Computed values

BaClPSn (R3m), sheet, 1 layer; rev-vdW-DF2; average nearest-neighbor distance: 2.902 angstrom; thickness d from the bottommost to the topmost atom: 5.136 angstrom; cell parameter a: 4.265 angstrom
Al3As2N (1 0 0) surface (I-4m2), 9.4 Å film; LDA; CBM depth below vacuum: 4.5 eV
O4TiW (Pmma); r2SCAN; cell volume per atom: 11 A^3/atom
MgS3Zn2 (Cc); LDA; cell volume per atom: 20 A^3/atom
Ga2InN6Sc2Y (C2); PBE; orientationally averaged effective hole mass (harmonic average): 0.437 mₑ
NbSe4V (1 0 0) surface (Cmmm), 8.7 Å film; LDA; DOS within ~0.2 eV of EF: 0.598 states/eV per atom; spin polarization around the Fermi energy: 12.24 %; maximum site-projected spin moment: 1.090 μB
tetragonal FOY (1 0 0) surface (P4/nmm), 3.8 Å film; PBEsol; CBM depth below vacuum: 1.5 eV
HfTiC (Cmmm), (100) surface, 10.6 Å film; PBE; average nearest-neighbor distance: 2.162 angstrom; slab thickness between the outermost nuclei: 9.654 angstrom; minimum distance between any two atoms: 2.056 angstrom
C2SiTa (P6_3mc); PBEsol; DOS within ~0.4 eV of EF: 0.342 states/eV per atom
AlAs2Ga (P1), Si incorporated on the Ga sublattice (site 1 of 3), 1 in 6; LDA (remark: doubtful); substitution energy E_sub: 1.3 eV
Al3AsPSb (Cm); r2SCAN (remark: doubtful); electron band mass: 0.33 mₑ
MgH2MoO5 (P-1); PBEsol (remark: doubtful); electron band mass: 3.66 mₑ
CNbTa (11-20) surface (P3m1), 6.3 Å film; PBE; average nearest-neighbor distance: 2.117 angstrom; slab thickness between the outermost nuclei: 4.580 angstrom; minimum distance between any two atoms: 2.083 angstrom
CdPbSeTe (11-20) surface (R3m), 4.4 Å film; HSE06; IP: 5.7 eV
β-GaS (P63/mmc), sheet, 2 layers; PBE0@PBE; calculated direct gap Eg,dir: 3.815 eV; vs experiment: bulk GaS (P63/mmc): smallest direct gap = 2.83 eV (single crystal, 298 K, E0 reflection peak at zone centre, possibly excitonic, same for both polarizations)
InTe (I4/mcm), neutral In vacancy (4-fold site), 32-atom cell; PBE; calculated E_LUMO − E_HOMO: 0.000 eV